{"compound": "Al8Fe3Mg9O48Si12", "space_group": "C2, no. 5", "method": "r2SCAN+U", "share of the positive part of the expansion at 300 K that modes with a negative Grüneisen parameter cancel, by r2SCAN+U [%]": 0.00, "mean linear thermal expansion at 300 K in the full quasi-harmonic approximation by r2SCAN+U [10⁻⁶/K]": 10.3, "thermoelastic relaxation strength at 300 K by r2SCAN+U [parts per thousand]": 14.78}
{"compound": "Pt2TiO6", "space_group": "Pbcn", "method": "r2SCAN+U", "share of the positive part of the expansion at 300 K that modes with a negative Grüneisen parameter cancel, by r2SCAN+U [%]": 0.00, "mean linear thermal expansion at 300 K in the full quasi-harmonic approximation by r2SCAN+U [10⁻⁶/K]": 4.2}
{"compound": "Li4MoO5", "space_group": "P-1, no. 2", "method": "r2SCAN+U", "share of the positive part of the expansion at 300 K that modes with a negative Grüneisen parameter cancel, by r2SCAN+U [%]": 6}
{"compound": "Mn2O3Sr", "space_group": "Cmc21, no. 36", "method": "r2SCAN+U", "share of the positive part of the expansion at 300 K that modes with a negative Grüneisen parameter cancel, by r2SCAN+U [%]": 36, "mean linear thermal expansion at 300 K in the full quasi-harmonic approximation by r2SCAN+U [10⁻⁶/K]": 4.0}